First-principles data

crystal & space group & system & functional & remark & result \\
\hline
clean (111) facet of Cu & - & reaction PhPO3H2 → C6H6O3P* + H* (by O-H scission; PhPO3H2 = phenylphosphonic acid), 0.88 nm² supercell, gas pressure 10 Pa & transition-state theory on rev-vdW-DF2//r2SCAN+rVV10 & this method missed its lab check on sticking probabilities; assumes that the H is carried off & log10 of the net rate per site in s⁻¹, ignoring competing reactions (150 °C) 4.3; log10 of the net rate per site in s⁻¹, ignoring competing reactions (250 °C) 4.2; log10 of the net rate per site in s⁻¹, ignoring competing reactions (350 °C) 3.8; log10 of the net rate per site in s⁻¹, ignoring competing reactions (450 °C) 3.3 \\
Al & Fm-3m & complex of substitutional Ru_Al with off-centre F_Al, supercell of 108 sites, pair distance 3.37 Å, ideal sites 3.99 Å apart, 2 shared host neighbours, F with 3 neighbouring Al & PBEsol on rescaled r2SCAN geometries & the same calculation in r2SCAN missed its lab check on indium's pairs in Cu and Ag; takes r2SCAN's k-mesh correction, which is too large for this functional; may include binding to the vacancy beside F; may not be converged with the k-mesh & binding energy (positive if they attract) 0.195 eV \\
organosilicate glass (SiCOH) with one methyl group to each Si (modelled as Si22C22O33H66) & - & reaction Si-CH3 + HCl → Si-Cl + CH4 of one molecule with one Si-CH3 bond, at one 1.85 Å bond picked for a low transition state, with the attacked Si bonded to 2 O and 2 C, and the leaving C to 3 H and 1 Si at angles of 111°, 111° and 113° to the bond, at the transition state & r2SCAN+rVV10 & the glass is a bond-switching model & Bader charge of the attacked Si 2.99 e; Bader charge of the leaving C -0.39 e; Bader charge of the molecule's Cl -0.72 e; Bader charge of the transferred H 0.10 e \\
dissociative electron capture by gaseous W(CF$_{3}$)F$_{5}$ to give W(CF$_{3}$)F$_{4}$ + F⁻ & - & - & ωB97M-V//ωB97X-D3(BJ) & not checked against measurements & thermochemical threshold energy at 0 K 0.96 eV \\
ZrO$_{2}$(001) (monoclinic, clean surface) & - & etch step HCl(g) → Cl (on 2 Zr) + H (on 1 O) (HCl splitting its H-Cl bond, starting over Zr and O), 1.07 nm² supercell & HSE06-D3(BJ)//r2SCAN+rVV10 & not checked against measurements; the surface is metastable, as it has a lower form & reaction energy (from the separated reactants to the product) -1.68 eV \\
aqueous half-reaction [Mn(NH3)4(H2O)2]³⁺ + e⁻ ⇌ [Mn(NH3)4(H2O)2]²⁺ & - & - & r2SCAN-D4/SMD//B3LYP-D4 with no outer waters and a literature proton hydration energy & the same calculation in ωB97M-V/SMD missed its lab check; the method's mean absolute error on like measurements is 0.26 V & standard reduction potential vs SHE 0.62 V \\
a single Co adatom on Mo(110) with Al in a quarter of its top layer & - & - & transition-state theory on r2SCAN+rVV10 & not checked against measurements; functionals disagree on its spin; the added element's arrangement is assumed & rate per path of hopping in the easiest direction (25 °C) 100 s⁻¹; rate per path of hopping in the easiest direction (100 °C) 12000 s⁻¹; rate per path of hopping in the easiest direction (250 °C) 2.7e+06 s⁻¹; rate per path of hopping in the easiest direction (400 °C) 5.3e+07 s⁻¹ \\
CH3C(O)CHCCHC* → CH2C(O)CHCCHC* + H* on Ru(0001) & - & - & rev-vdW-DF2 & this method missed its lab check & activation barrier from the adsorbed reactant 0.42 eV \\